Calculated properties

Within LAK on r²SCAN geometries, an O atom (bonded to 1 In, 1 Ga and 2 Zn; 3.87 Å from the defect) at interstitial H (charge -1; as H on metal; nearest metals Zn at 1.8 Å, In at 1.9 Å, Zn at 2.5 Å, Ga at 2.8 Å and In at 3.1 Å) in amorphous InGaZnO4 with a low mass density of 5.53 g cm⁻³ (remark: such values missed their lab check; a learned potential made the glass; usually not the lowest form at this charge) is found to have a ¹⁷O NMR quadrupolar coupling parameter C_Q of 2.49 MHz.
An O atom (bonded to 4 In at 2.13 to 2.31 Å) in amorphous In-Ga oxide (In:Ga = 2:1) (defect-free, quenched sample 1) was studied in HSE06 on r²SCAN geometries (remark: such values missed their lab check; a learned potential made the glass), where its ¹⁷O NMR quadrupolar coupling parameter C_Q equals -2.83 MHz.
An O atom (bonded to 3 In and 1 Zn; 3.28 Å from the defect) at an O vacancy (charge 0; the missing O was bonded to 3 In and 1 Zn; nearest metals In at 1.7 Å, Zn at 1.8 Å, In at 2.2 Å, In at 3.0 Å and In at 3.3 Å) in amorphous In-Zn oxide (In:Zn = 2:1) was studied in LAK on r²SCAN geometries (remark: such values missed their lab check; a learned potential made the glass; it may ionize in a larger cell), where its ¹⁷O NMR quadrupolar coupling parameter C_Q equals -2.47 MHz.
An O atom (bonded to 2 In and 1 Ga at 1.83 to 2.12 Å) (the lower in coupling of 2 such) in a-InGaO (In:Ga = 1:1) (pristine, quenched model 4) was studied in r2SCAN meta-GGA (remark: such values missed their lab check; a learned potential made the glass), where its ¹⁷O NMR quadrupolar coupling parameter C_Q equals 3.27 MHz and its electric field gradient asymmetry parameter equals 0.06.